Computed values

Q: What does HSE06 ΔSCF on r2SCAN+rVV10 geometries give for a C atom (in C9H21HfO3; bonded to 3 H and C; one of 6 alike) of the adsorbed product of the step O-H* + Hf(OiPr)4 → O-Hf(OiPr)3* + iPrOH on hydroxylated m-HfO₂(1̄11) slab with 2.3 singly coordinated and 2.3 bridge-bonded OH groups per nm² of surface (surface concentration Γ = 0.76 nm⁻²) (remark: not checked against measurements; the product may have lower forms)?
A: The core-level C 1s binding-energy shift (relative to C bonded to 3 H and C in gaseous Hf(OiPr)4) is -0.24 eV.

Q: What does HSE06 ΔSCF on r2SCAN+rVV10 geometries give for a C atom (in C2H8HfInO3; bonded to 3 H and In; one of 2 alike) of the adsorbed product of the step Hf-O-H* + InMe3 → Hf-O-InMe2* + CH4 (earlier: HfCl4 binds at O-H and loses Cl as HCl, then H2O replaces the grafted group's Cl with OH, releasing HCl (three times)) on (101) surface of α-cristobalite SiO₂ with a single-silanol density of 4.9 nm⁻² (surface concentration Γ = 0.61 nm⁻²) (remark: not checked against measurements; the product may have lower forms)?
A: The ΔEB(C 1s) relative to gas-phase TMIn (C bound to 3 H and In) is 0.05 eV.

Task: estimate the RPBE ΔSCF on r2SCAN+rVV10 geometries result for a C atom (in C8H20N2Si; bonded to 3 H and C; C-C 1.53 Å; one of 3 alike) of reacted SiH2(NHtBu)2 (split into C8H21N2Si (on Ru) and H (on Ru)) on bare Ru(0001) (coverage 0.63 per nm²) (remark: not checked against measurements; other products may be lower; a charge-transfer final state, so the main line may lie higher).
Answer: core-level C 1s binding-energy shift (relative to C bonded to 3 H and C in gaseous SiH2(NHtBu)2, after adding the adsorbate-free surface's work function) -0.44 eV

Task: estimate the r2SCAN ΔSCF on r2SCAN+rVV10 geometries result for a C atom (bonded to F and 2 C, and to Mo of the surface) of intact adsorbed hexafluorobutadiene on clean Mo(110) surface (surface concentration Γ = 0.89 nm⁻²) (remark: not checked against measurements; at best metastable, as a reacted form is lower).
Answer: core-level C 1s binding-energy shift (relative to C bonded to 2 C and F in gaseous C4F6, after adding the adsorbate-free surface's work function) -3.55 eV, initial-state part of the C 1s shift (relative to C bonded to 2 C and F in gaseous C4F6, after adding the adsorbate-free surface's work function) -0.14 eV and final-state (screening) part of the C 1s shift (relative to C bonded to 2 C and F in gaseous C4F6, after adding the adsorbate-free surface's work function) -3.41 eV

Task: estimate the PBEsol ΔSCF on r2SCAN+rVV10 geometries result for a C atom (in C5H5Mg; bonded to H, 2 C and Mg; one of 5 alike) of reacted MgCp2 (split into C5H5Mg (on Cu) and C5H5 (on Cu)) on bare Cu(111) (coverage 1.14 per nm²) (remark: not checked against measurements; other products may be lower; a charge-transfer final state, so the main line may lie higher).
Answer: core-level C 1s binding-energy shift (relative to C bonded to H, 2 C and Mg in gaseous MgCp2, after adding the adsorbate-free surface's work function) -0.59 eV

Task: estimate the PBEsol ΔSCF on HSE06 geometries result for a C atom (bonded to 1 O at 1.53 Å and 3 Si at 1.89 to 1.92 Å; 2.2 Å from the defect's centre; 1.1 Å into the 4H-SiC from the interface) at interstitial H (charge +1; 0.5 Å into the amorphous SiO2 from the interface) in a stack of heterostructure of SiO₂ on 4H-SiC with (11̄00) substrate orientation (remark: atoms' shifts narrowly missed their lab check; one small model of the interface).
Answer: shift in the carbon 1s core-electron binding energy from its mean inside the pristine 4H-SiC 2.54 eV, C 1s initial-state shift with respect to the average binding energy in the interior of the 4H-SiC without the defect 2.27 eV and final-state shift ΔE_final(C 1s) vs. the mean line inside defect-free 4H-SiC 0.27 eV

Q: What does r2SCAN ΔSCF on r2SCAN+rVV10 geometries give for a C atom (in C4F5; bonded to 2 F and C; 3.4 Å above the adsorbate-free surface's top heavy atom) of reacted hexafluorobutadiene (split into C4F5 (on Si) and F (on Si)) on Si(100)-(2×1), with one H on each dimer atom (coverage 0.85 per nm²) (remark: not checked against measurements; other products may be lower; less sure, as electrons probably drifted into a level that the hole pulls down)?
A: The chemical shift ΔEb of the carbon 1s binding energy relative to carbon bonded to 2 fluorine atoms and to carbon in C₄F₆ vapour is -2.32 eV and the C 1s final-state shift vs. C with 2 F and one C as nearest neighbors in C₄F₆ vapor is -1.59 eV.

Task: estimate the HSE06 ΔSCF on r2SCAN+rVV10 geometries result for a C atom (in C9H24HfN3; bonded to 2 H, N and C; one of 3 alike) of the adsorbed product of the step Hf(NEtMe)4 → Hf(NEtMe)3* + NEtMe* on unpassivated germanium (100) in the p(2×2) tilted-dimer structure (surface concentration Γ = 0.78 nm⁻²) (remark: not checked against measurements; the product may have lower forms).
Answer: C 1s binding energy shift relative to C bonded to 2 H, N and C in gas-phase Hf(NEtMe)4 -0.08 eV

Task: estimate the r2SCAN ΔSCF on r2SCAN+rVV10 geometries result for a C atom (bonded to H, O and 2 C) of intact adsorbed iPrOH on hydroxylated monoclinic ZrO2(-111), with 4.5 bridging OH per nm² (coverage 0.75 per nm²) (remark: not checked against measurements; a bond of the surface opens).
Answer: core-level C 1s binding-energy shift (relative to C bonded to H, O and 2 C in gaseous iPrOH) -0.89 eV, initial-state part of the C 1s shift (relative to C bonded to H, O and 2 C in gaseous iPrOH) 0.58 eV and final-state (screening) part of the C 1s shift (relative to C bonded to H, O and 2 C in gaseous iPrOH) -1.47 eV

Task: estimate the PBEsol ΔSCF on r2SCAN+rVV10 geometries result for a C atom (bonded to 2 H, C and Ga; one of 3 alike) of intact adsorbed GaEt3 on β-Si3N4(0001) with 6.0 NH2 and 6.0 NH per nm² (coverage 0.67 per nm²) (remark: not checked against measurements).
Answer: core-level C 1s binding-energy shift (relative to C bonded to 2 H, C and Ga in gaseous GaEt3) -2.19 eV

Q: What does PBEsol ΔSCF on r2SCAN+rVV10 geometries give for a C atom (in C3H7Cl2Si; bonded to 2 H and 2 C) of the adsorbed product of the step O-H* + Si(nPr)Cl3 → O-Si(nPr)Cl2* + HCl on α-Al₂O₃ (0001) (hydroxylated, bridging OH: 15.3 nm⁻²) (surface concentration Γ = 0.73 nm⁻²) (remark: not checked against measurements; the product may have lower forms)?
A: The core-level C 1s binding-energy shift (relative to C bonded to 2 H and 2 C in gaseous Si(nPr)Cl3) is -2.12 eV.

Q: What does RPBE ΔSCF on r2SCAN+rVV10 geometries give for a C atom (bonded to 2 H, N and C; one of 4 alike) of intact adsorbed SiH2(NEt2)2 on bare TiSi₂ (001) substrate (C54 phase) (surface concentration Γ = 0.64 nm⁻²) (remark: not checked against measurements; the thin slab distorts; the surface is metastable, as it has a lower form; partly dissociated, with a bond stretched by over 18%)?
A: The core-level C 1s binding-energy shift (relative to C bonded to 2 H, N and C in gaseous SiH2(NEt2)2, after adding the adsorbate-free surface's work function) is -1.84 eV.

Task: estimate the r2SCAN ΔSCF result for Ruᵢ in 4H-SiC (4H polytype, charge +2, atom: C with 4 Si at 1.90 to 2.00 Å and 1 Ru at 2.22 Å, 2.2 Å from the defect) (remark: such values missed their lab check).
Answer: carbon 1s core-electron binding energy minus its value at the same site in the defect-free lattice 1.51 eV, ΔEB(C 1s) relative to the perfect-crystal C site average 1.54 eV, initial-state term of ΔEB(C 1s) (defective minus perfect crystal, same site) 1.75 eV and final-state term of the C 1s CLS (referenced to the equivalent site in the defect-free bulk) -0.24 eV

Q: What does RPBE ΔSCF on r2SCAN+rVV10 geometries give for a C atom (in CO; bonded to O, and to 3 W of the surface) of reacted Mo(CO)6 (split into C5MoO5 (on W) and CO (on W)) on clean W(110) surface (surface concentration Γ = 0.88 nm⁻²) (remark: not checked against measurements; other products may be lower)?
A: The C 1s core-level shift (work function of the adsorbate-free surface added) with respect to C bound to O and Mo in gaseous molybdenum hexacarbonyl is -3.21 eV.

Q: What does r2SCAN ΔSCF on r2SCAN+rVV10 geometries give for a C atom (bonded to 2 O and C, and to Ru of the surface) of intact adsorbed acetic acid on bare RuAl(110) (coverage 1.00 per nm²) (remark: not checked against measurements)?
A: The C 1s CLS (reference: C bonded to 2 O and C in AcOH gas, adsorbate-free surface WF added) is -3.68 eV, the C 1s core-level shift in the initial-state approximation (referenced to C bonded to 2 O and C in gas-phase AcOH, with the pre-adsorption work function added) is 0.60 eV and the C 1s final-state shift vs. C bonded to 2 O and one C in gas-phase AcOH after addition of the adsorbate-free substrate's work function is -4.28 eV.

Task: estimate the PBEsol ΔSCF on r2SCAN+rVV10 geometries result for a C atom (bonded to 2 N, and to Ti of the surface) of intact adsorbed 1,3-dimethylimidazol-2-ylidene on bare, unpassivated (100) TiN (surface concentration Γ = 0.86 nm⁻²) (remark: not checked against measurements; the hole is probably overscreened in this small cell).
Answer: core-level C 1s binding-energy shift (relative to C bonded to 2 N in gaseous IMe, after adding the adsorbate-free surface's work function) -1.38 eV

Q: What does PBEsol ΔSCF on r2SCAN+rVV10 geometries give for a C atom (bonded to H, C and N, and to Ta of the surface; one of 2 alike) of intact adsorbed pyridine on distorted cubic TaN(100) without adsorbates (surface concentration Γ = 0.65 nm⁻²) (remark: not checked against measurements; the thin slab distorts; the surface is metastable, as it has a lower form; the slab is probably too thin, so it may be 0.4 eV off)?
A: The core-level C 1s binding-energy shift (relative to C bonded to H, N and C in gaseous pyridine, after adding the adsorbate-free surface's work function) is -2.58 eV.

Q: What does PBEsol ΔSCF on r2SCAN+rVV10 geometries give for a C atom (bonded to 3 H and N; one of 2 alike) of intact adsorbed SiMe3(NMe2) on clean Rh(111) surface (surface concentration Γ = 1.01 nm⁻²) (remark: not checked against measurements)?
A: The C 1s core-electron binding energy shift (ΔCEBE) from C with 3 H and one N as bonded neighbours in an isolated DMATMS molecule, adsorbate-free work function added is -0.61 eV.